Simulation summary

Task: estimate the DFT (PBE) result for the (10-10) facet of NiFe [R-3m] (5.7 Å film).
Answer: workfunction 4.58 eV

Q: What does DFT (PBEsol) give for the (0 0 1) facet of TiGe2O6 [C2] (5.9 Å film)?
A: The VBM depth below vacuum is 7.81 eV.

Task: estimate the DFT-LDA result for C substituting for N (site 2 of 4) in Hf6ZrN7 [C2/m] (14.3% C).
Answer: average DOS within approximately ±0.4 eV of the Fermi level 0.282 states/eV per atom

Task: estimate the r²SCAN+D3(BJ) result for Bi substituting for Te (site 2 of 4) in ZrTiPt2Te8 [P2/m] (6.25% Bi).
Answer: average DOS within approximately ±0.4 eV of the Fermi level 0.414 states/eV per atom

Task: estimate the DFT (PBE) result for ordered Ga0.5Al0.5P0.5Sb0.5 [R3m].
Answer: average DOS within approximately ±0.2 eV of the Fermi level 0.039 states/eV per atom

Task: estimate the PBE+D3 result for the (11-20) surface of SnSiGe2 [R3m] (8.2 Å film, hydrogen-capped).
Answer: electron affinity (EA) 3.49 eV

Task: estimate the rVV10 result for a 2D form of gold(I) iodide (AuI) [P4_2/ncm] (1 layer).
Answer: VBM depth below vacuum 4.92 eV

Q: What does DFT (PBE) give for the (1 1 0) facet of B2 cesium chloride (17.2 Å film)?
A: The VBM depth below vacuum is 5.06 eV.
In the lab, CsCl (Pm-3m) shows an ionisation energy of 7.71 eV (photoelectric threshold).